Calculations on monoclinic Ge2O7Sc2 [C2/c] (on the lattice of Al2Ge2O7) with r2SCAN yield a mean distance to the nearest neighbour of 1.766 Å and a mean distance from the Sc site to its 5 nearest neighbours of 2.009 Å.
With r2SCAN, we obtain for trigonal barium strontium titanium oxide (BaSr2Ti3O9) [P-3m1] (+2.4% uniaxial strain along [11-20], other dimensions held) a mean distance to the nearest neighbour of 2.139 Å, a shortest distance from Ba to its first shell of neighbours of 2.806 Å and a longest distance from Ba to its first shell of neighbours of 2.856 Å.
With PBEsol, we obtain for tetragonal ruthenium cobalt silicide (RuCoSi) [P4/nmm] (+3% biaxial strain in the (001) plane, other dimensions held) a mean distance to the nearest neighbour of 2.343 Å, a shortest distance from Co to its first shell of neighbours of 2.335 Å and a longest distance from Co to its first shell of neighbours of 2.673 Å.
With PBEsol, we obtain for rhombohedral intermetallic NpNi2 [R-3m] (+1.5% uniaxial strain along [0001], other dimensions held) a mean distance to the nearest neighbour of 2.578 Å, a shortest distance from Ni to its first shell of neighbours of 2.433 Å and a longest distance from Ni to its first shell of neighbours of 2.486 Å.
With r2SCAN, we obtain for monoclinic silver cadmium gallium selenide (AgCd2GaSe4) [Cm] (+2% biaxial strain in the (010) plane, other dimensions held) a mean distance to the nearest neighbour of 2.537 Å, a shortest distance from Ga to its first shell of neighbours of 2.396 Å and a longest distance from Ga to its first shell of neighbours of 2.565 Å.
With r2SCAN, we obtain for orthorhombic cadmium mercury telluride (CdHg3Te4) [Pmn2_1] (-2.25% biaxial strain in the (001) plane, other dimensions held) a mean distance to the nearest neighbour of 2.801 Å, a shortest distance from Te to its first shell of neighbours of 2.797 Å and a longest distance from Te to its first shell of neighbours of 2.811 Å.
With HSE06, we obtain for monoclinic sodium indium fluoride (Na5InF8) [C2/m] (on the lattice of Ag5InF8) a mean distance to the nearest neighbour of 2.185 Å and a mean distance from the Na site to its 6 nearest neighbours of 2.548 Å.
With r2SCAN, we obtain for tetragonal intermetallic FePt2Ni [P4/mmm] (+1.5% biaxial strain in the (001) plane, other dimensions held) a mean distance to the nearest neighbour of 2.672 Å, a shortest distance from Ni to its first shell of neighbours of 2.672 Å and a longest distance from Ni to its first shell of neighbours of 2.766 Å.
With HSE06, we obtain for tetragonal calcium tantalum oxide (CaTa2O6) [P4/mmm] (on the lattice of SrTa2O6) a mean distance to the nearest neighbour of 2.047 Å and a mean distance from the Ca site to its 12 nearest neighbours of 2.709 Å.
Calculations on 4H-Ge (+1.5% shear strain between [11-20] and [1-100]) with r2SCAN yield a mean distance to the nearest neighbour of 2.448 Å, a shortest distance from Ge to its first shell of neighbours of 2.448 Å and a longest distance from Ge to its first shell of neighbours of 2.474 Å.
Calculations on monoclinic BaBiO3 [C2/m] (+4.5% uniaxial strain along [001], other dimensions held) with r2SCAN yield a mean distance to the nearest neighbour of 2.300 Å, a shortest distance from Bi to its first shell of neighbours of 2.141 Å and a longest distance from Bi to its first shell of neighbours of 2.359 Å.
With HSE06, we obtain for SbAs3S4Te2 [Cm] (on the lattice of SbGa3S4Te2) a mean distance to the nearest neighbour of 2.362 Å and a mean distance from the As site to its 4 nearest neighbours of 2.630 Å.
With PBEsol, we obtain for monoclinic sodium gallium antimonide (NaGaSb) [C2/m] (on the lattice of NaGaAs) a mean distance to the nearest neighbour of 2.626 Å and a mean distance from the Sb site to its 7 nearest neighbours of 2.807 Å.
Calculations on monoclinic CaO8P2Pb [C2/c] (on the lattice of CaGeP2O8) with PBEsol yield a mean distance to the nearest neighbour of 1.639 Å and a mean distance from the Pb site to its 6 nearest neighbours of 2.125 Å.
Calculations on monoclinic intermetallic Fe2Pt3Pd7 [C2/m] (+1.8% shear strain between [010] and [100]) with PBEsol yield a mean distance to the nearest neighbour of 2.677 Å, a shortest distance from Pt to its first shell of neighbours of 2.653 Å and a longest distance from Pt to its first shell of neighbours of 2.777 Å.
With r2SCAN, we obtain for tetragonal intermetallic Ni2CuSn [P4/mmm] (on the lattice of Pd2CuSn) a mean distance to the nearest neighbour of 2.772 Å and a mean distance from the Ni site to its 12 nearest neighbours of 2.791 Å.